DFT results

[rev-vdW-DF2] dissociation step *CH₂CH → *CH₂ + *CH on the (100) facet of HfN terminated by both Hf and N: C–C separation in the transition state of the bond undergoing scission = 2.57 Å, absolute value of the transition-state imaginary frequency, frozen slab = 276 cm^-1, transition-state net Bader charge of the adsorbate = -1.61 e, zero-point vibrational energy correction to the forward reaction barrier = -0.14 eV